First-principles data

With Boltzmann equation in PET-MAD, on a structure that the potential relaxed and DFT didn't, we obtain for Co2AgNaO4 (space group P-6m2, hexagonal) (temperature: 300) a relative coherence contribution to the lattice thermal conductivity at room temperature (BTE, machine-learned potential) of 0.0 %, a 4-phonon scattering normalised by total scattering for heat-transporting modes at room temperature (phonon Boltzmann equation, MLFF) of 8 % and a mean free path above which phonons carry half of the heat at room temperature (Boltzmann transport, machine-learned potential) of 52.3 nm. With Boltzmann equation in PET-MAD, on a structure that the potential relaxed and DFT didn't, we obtain for BaI2 (space group Fm-3m, cubic) (temperature: 300) a relative coherence contribution to the lattice thermal conductivity at room temperature (BTE, machine-learned potential) of 11 %, a 4-phonon scattering normalised by total scattering for heat-transporting modes at room temperature (phonon Boltzmann equation, MLFF) of 15 % and a mean free path above which phonons carry half of the heat at room temperature (Boltzmann transport, machine-learned potential) of 8.2 nm. Calculations on MgP4 (space group P21/c) (temperature: 300) with Boltzmann equation in PET-MAD, on a structure that the potential relaxed and DFT didn't yield a relative coherence contribution to the lattice thermal conductivity at room temperature (BTE, machine-learned potential) of 2 %, a 4-phonon scattering normalised by total scattering for heat-transporting modes at room temperature (phonon Boltzmann equation, MLFF) of 6 % and a mean free path above which phonons carry half of the heat at room temperature (Boltzmann transport, machine-learned potential) of 40.0 nm. Calculations on IrSbAs (space group P21/c, monoclinic) (temperature: 300) with Boltzmann equation in PET-MAD, on a structure that the potential relaxed and DFT didn't yield a relative coherence contribution to the lattice thermal conductivity at room temperature (BTE, machine-learned potential) of 0.0 %, a 4-phonon scattering normalised by total scattering for heat-transporting modes at room temperature (phonon Boltzmann equation, MLFF) of 3 % and a mean free path above which phonons carry half of the heat at room temperature (Boltzmann transport, machine-learned potential) of 88.8 nm.